Simulation summary

With r2SCAN+rVV10, we obtain for NaAu(CN3S2)2·3H2O (space group P-1) a ∂Eg/∂p of -118 meV/GPa, a calculated band gap volume deformation potential of 2.03 eV and an inverse volume compressibility of 17.3 GPa. Calculations on Ba8AuO2 (space group C2/m) with r2SCAN+rVV10 yield an average volume per atom of 50.7 Å^3/atom. Calculations on RuTeSe (space group Fdd2) with r²SCAN yield an electron DOS mass mde of 3.2 m₀, an effective density of states in the conduction band at 300 K of 1.4e+20 cm^-3, an energy of the next conduction band above the lowest one of 0.00 eV, an effective mass of holes of 0.62 m₀, a hole DOS effective mass of 1.0 m₀ and an effective density of states in the valence band at 300 K of 2.6e+19 cm^-3. Calculations on Ba5Sn2 (space group Ibam) with r²SCAN yield a ΔHf of -0.60 eV/atom. Calculations on YNb2Co9 (space group R-3m) with r²SCAN yield a zz component of the Y electric-field-gradient tensor in its principal axis system of 5.10 ×10²¹ V/m², an EFG asymmetry parameter η at the Y site of 0.00, a zz component of the Nb electric-field-gradient tensor in its principal axis system of 6.20 ×10²¹ V/m², an EFG asymmetry parameter η at the Nb site of 0.00, a magnitude of e²qQ/h at the Nb site of 47.9 MHz and a frequency of the uppermost Nb NQR line of 7.99 MHz. With r2SCAN+U, we obtain for BiV5O10 (space group P1) an electron DOS mass mde of 5.7 m₀, an effective density of states in the conduction band at 300 K of 3.4e+20 cm^-3, an energy separation to the next conduction band of the same spin of 0.01 eV, an exchange splitting between the conduction band minima of the two spin channels of 0.97 eV, an effective mass of holes of 3.8 m₀ and a hole DOS effective mass of 1.8 m₀. Calculations on ordered PbTe0.5S0.5 (space group R-3m) with r2SCAN+rVV10 yield an E above hull of 23 meV atom⁻¹, a cohesive energy of 3.50 eV/atom, a ρ of 7.95 g/cc and a formation enthalpy with spin-orbit coupling of -0.452 eV/atom. Calculations on CaMnOSe (space group Cmc2_1) with r²SCAN yield a highest spin moment in any atom-centred sphere of 3.73 μ_B and an energy difference E_non-AM − EAM between the most stable non-altermagnetic and altermagnetic orders of -41 meV per magnetic atom. With r²SCAN, we obtain for CrCoNi2 (space group I-4m2) a ħω_p (intraband, unscreened) of 4.66 eV, a minimum unscreened plasma energy over polarizations of 4.27 eV, a lowest plasmon frequency of 11.76 eV, a −Re(ε)/Im(ε) at a wavelength of 633 nm of 0.12, a solar absorptivity of the opaque material of 34 % and a visible transmittance T_vis at a film thickness of 10 nm of 13 %. With r2SCAN+rVV10, we obtain for C12H14N2O3S (space group P-1) an electron DOS mass mde of 4.9 m₀, an effective density of states in the conduction band at 300 K of 2.7e+20 cm^-3, an energy of the next conduction band above the lowest one of 0.35 eV, an effective mass of holes of 33 m₀, a hole DOS effective mass of 17 m₀ and an effective density of states in the valence band at 300 K of 1.7e+21 cm^-3. Calculations on KNaCuP2O7 (space group P2_1/c) with r2SCAN+U yield a ΔHf of -2.28 eV/atom. Calculations on Ni5GeSe2 (space group I4/mmm) with r2SCAN+rVV10 yield a reflectivity at 450 nm of 59 %, a reflectivity at 550 nm of 63 %, a reflectivity at 633 nm of 63 % and a reflectivity at 650 nm of 63 %. With r²SCAN, we obtain for RbKHfO3 (space group C2/c) an E_coh with spin-orbit coupling of 5.39 eV/atom. Calculations on LiGdTe2 (space group R-3m) with r2SCAN+rVV10 yield an elastic constant C11 of 73.2 GPa, an elastic constant C12 of 21.1 GPa, an elastic constant C13 of 19.9 GPa, an elastic constant C33 of 56.8 GPa, an elastic constant C44 of 17.3 GPa and an elastic constant C14 of 0.9 GPa. Calculations on half-Heusler LiAuSb with r²SCAN yield a ΔHf of -0.34 eV/atom. Calculations on Y5CoRh4 (space group P4/mmm) with r²SCAN yield a relative change in magnetic moment per unit volumetric strain, (dM/M)/(dV/V) of 2.03 and an inverse volume compressibility of 105 GPa. Calculations on HoMgSn (space group I4/mmm) with r²SCAN yield a partial DOS of Ho 5d states at EF per eV and Ho atom of 0.58, a partial DOS of Sn 5s states at EF per eV and Sn atom of 0.010 and a partial DOS of Sn 5p states at EF per eV and Sn atom of 0.22. Calculations on BaAu5 (space group R32) with r²SCAN yield a ⟨ε2^inter⟩ (800–2500 nm) of 34. Calculations on GaAlAsP (space group R3m) with r²SCAN yield an electron eff. mass (ab plane) of 0.33 m₀ and a conduction-band effective mass along c of 0.23 m₀. Calculations on CrPd3Au (space group C2/c) with r²SCAN yield a Fermi-level DOS including spin-orbit effects of 0.92 per eV per atom. With r²SCAN, we obtain for ZrInAl2 (space group I-4m2) (remark: metallic, and in good metals electrons carry most of the heat) an electronic thermal conductivity from the Wiedemann–Franz law at 300 K of 66 W/m-K, a K/μ of 1.31, a vl of 5.99 km s⁻¹, a shear sound velocity of 3.69 km s⁻¹, an average sound velocity of 4.07 km s⁻¹, a Debye temperature of 454 K and a κ_min of 1.0 W/m-K. Calculations on antiperovskite Ca3SnO (space group Pm-3m) with r²SCAN yield an average net Bader charge per Ca atom of 1.37 e, an average net Bader charge per Sn atom of -2.54 e and an average net Bader charge per O atom of -1.57 e. With r²SCAN, we obtain for LiSrC3O3N3 (space group C2/c) a ∂Eg/∂p of -28.8 meV/GPa, a calculated band gap volume deformation potential of 1.68 eV, a calculated rate of change of the minimum vertical gap with the natural logarithm of volume of 1.92 eV and an inverse volume compressibility of 58.2 GPa. With r2SCAN+U, we obtain for KCr2O4 (space group P2/m) an ε′(633 nm) of 2.8 and an imaginary part of the dielectric function at 633 nm of 0.75. With r²SCAN, we obtain for Cs3Rb3CaCl8 (space group R-3m) a r2SCAN band gap without spin-orbit coupling of 5.59 eV. With r2SCAN+rVV10, we obtain for Cs4B9Se9 (space group P-1) a nearest-neighbour B–B distance of 1.76 Å, a shortest B–Se bond length of 1.90 Å and a shortest Cs–Se bond length of 3.53 Å. With r2SCAN+rVV10, we obtain for La2CoZnSb (space group P4/mmm) a ⟨ε2^inter⟩ (800–2500 nm) of 27. Calculations on LiTl3Sb2Se6 (space group C2/m) with r2SCAN+rVV10 yield a ρλ figure of merit along the worst transport axis of 42.4 ×10⁻¹⁶ Ω m². With r²SCAN, we obtain for Sc4Pt2Ga (space group R-3m) a ⟨V_Bader⟩(Sc) of 11.8 Å^3, a ⟨V_Bader⟩(Pt) of 35.1 Å^3 and a ⟨V_Bader⟩(Ga) of 21.1 Å^3. With r²SCAN, we obtain for Na3Li(CO3)2 (space group C2/m) a me* at 15° from [101] of 0.63 m₀, an electron effective mass along [010] of 0.69 m₀ and a me* at 9° from [10−1] of 0.72 m₀. Calculations on La5Ga (space group C2/m) with r²SCAN yield a relative change in magnetic moment per unit volumetric strain, (dM/M)/(dV/V) of 6.85 and an inverse volume compressibility of 26.8 GPa. Calculations on KH4F5 (space group I4_1/a) with r²SCAN yield a ∂Eg/∂p of 110 meV/GPa, a calculated band gap volume deformation potential of -1.54 eV, a calculated rate of change of the minimum vertical gap with the natural logarithm of volume of -1.54 eV and an inverse volume compressibility of 14.0 GPa.